Calculated properties

formula & space group & system & theory & remark & result \\
\hline
SSeTi & - & two-dimensional (2D) nanosheet & PET-MAD-S 1.6 (machine-learned potential) & - & in-plane ⟨Y2D⟩ 64.16 N/m \\
rhombohedral Sb2Se3 & - & - & PET-OMat-S+D3(BJ) (machine-learned potential) & - & GH 19.88 GPa; E_Hill 51.16 GPa; elastic stiffness coefficient c11 80.20 GPa; elastic stiffness coefficient c12 27.23 GPa; elastic stiffness coefficient c13 27.85 GPa; elastic stiffness coefficient c33 46.08 GPa \\
CdHgBeTe3 & P3m1 & +1.5% uniaxial strain along [1-100] & PBE & doubtful & calculated band-gap energy 0.41 eV \\
Cl2Co & - & two-dimensional (2D) nanosheet, -0.75% uniaxial strain along the shortest lattice vector & PW91 & - & lowest Γ-point phonon frequency excluding acoustic modes (imaginary reported as negative) 152.3 cm-1 \\
InNaO & P4/mmm & (001) biaxial strain, ε∥ = +2%, ε⊥ = 0 & PBE & - & calculated band-gap energy 0.00 eV \\
Pt3Zn & Pm-3m & fixed Ag3Zn cell & PBE & - & lowest Γ-point phonon frequency excluding acoustic modes (imaginary reported as negative) 71.97 cm-1 \\
Cr2Tl & I4/mmm & +1.5% [001] uniaxial strain, lateral dimensions fixed & PBE & - & calculated band-gap energy 0.00 eV \\
Ru2CoCu & Pmmm & -1.5% biaxial strain in the (001) plane & PBEsol & doubtful & cell parameter a 2.526 Å; b lattice parameter 3.618 Å; lattice parameter c 5.227 Å; D_calc 11.28 g/cm³; mean nearest-neighbour (NN) spacing 2.526 Å; shortest Co nearest-neighbour distance 2.526 Å \\